compound, system, method, remark, bond dissociation energy at 0 K [eV]
splitting of a free ReBr4 molecule into neutral ReBr3 and Br fragments, -, ωB97M-V//ωB97X-D3(BJ), not checked against measurements, 2.54
splitting of a free AlOCl molecule into neutral AlO and Cl fragments, -, PBE0-D3(BJ)//ωB97X-D3(BJ), not checked against measurements, 4.26
the gas-phase dissociation SiCl2(OMe) → SiCl2 + OCH3, -, B2GP-PLYP-D3(BJ)//ωB97X-D3(BJ), not checked against measurements, 3.10
the gas-phase dissociation FeCl2(CO)4 → FeCl2(CO)3 + CO, -, B2GP-PLYP-D3(BJ)//ωB97X-D3(BJ), not checked against measurements; a ground state's spin is unsure, 0.81
gas-phase dissociation C6F14 → n-C3F7 + n-C3F7, parent molecule: perfluorohexane, B2GP-PLYP-D3(BJ)//ωB97X-D3(BJ), not checked against measurements, 3.46
gas-phase dissociation WCl5(OEt) → WCl4(OEt) + Cl, -, PBE0-D3(BJ)//ωB97X-D3(BJ), not checked against measurements, 2.37
the gas-phase dissociation Nb(NtBu)H3 → NbH3 + NtBu, -, CCSD(T)//ωB97X-D3(BJ), not checked against measurements; a large triples correction; a structure keeps a stray imaginary mode, 6.34
reaction TaO(NH2)3(g) → TaO(NH2)2(g) + NH2(g), -, PBE0-D3(BJ)//ωB97X-D3(BJ), not checked against measurements, 4.36
reaction Mo(C2H4)(CO)2(g) → Mo(C2H4)(CO)(g) + CO(g), -, PBE0-D3(BJ)//ωB97X-D3(BJ), not checked against measurements; a ground state's spin is unsure, 2.20
splitting of a free C2F3Br molecule into neutral C2F3 and Br fragments, parent molecule: bromotrifluoroethylene, PBE0-D3(BJ)//ωB97X-D3(BJ), not checked against measurements, 3.47
the gas-phase dissociation NiCl2(thf) → NiCl2 + THF, thf: tetrahydrofuran, B2GP-PLYP-D3(BJ)//ωB97X-D3(BJ), not checked against measurements, 1.16
reaction Co(CO)(NO)(OH2)(g) → Co(CO)(OH2)(g) + NO(g), -, CCSD(T)//ωB97X-D3(BJ), not checked against measurements; some of this molecule's thresholds have a large triples correction; spin-contaminated, 1.69